Compound  Symmetry  Theory  E_form [eV atom⁻¹]  observed
lutetium(III) chloride (LuCl3)  P6_3/mmc, #194  HSE06+D3  -2.41  LuCl3 (C2/m): formation enthalpy -226 kcal/mol (298 K, critical evaluation of experiments)
vanadium tungsten oxide (V4WO13)  Pm, #6  r²SCAN  -2.41  -
niobium rhenium germanide (Nb4Re3Ge)  Im-3m, #229  r²SCAN  -0.16  -
SnCl3  R-3  r²SCAN  -1.09  -
LiSn intermetallic  Pmma, #51  r²SCAN  -0.31  LiSn (ζ): formation enthalpy -70.2 kJ/mol
K2 N12 Zn1  P-4, #81  r²SCAN  0.10  -
lithium calcium sulfide (Li2CaS2)  P-3m1, #164  r²SCAN+rVV10  -1.90  -
As4 Ge2 Mg1 Zn1  I-4, #82  r²SCAN+rVV10  -0.27  -
Ba2 H1 O3 Sc1  I4mm, #107  r²SCAN+rVV10  -2.86  -
KSm2Hg2Tl intermetallic  P4/mmm, #123  r²SCAN  -0.43  -
thallium silver cadmium selenide (TlAgCdSe2)  P6_3mc, #186  r²SCAN+rVV10  -0.43  -
Hg1 P1 S2 Se1  P-1, #2  rev-vdW-DF2  -0.18  -
potassium indium telluride (KInTe2)  I4/mcm, #140  r²SCAN  -0.89  -
Mg6Ti2SiC  P3m1  r²SCAN  -0.24  -
KLiMoO4  Cc  r²SCAN  -2.30  -
cesium rubidium iodide (CsRbI3)  Cm, #8  r²SCAN+rVV10  -1.34  -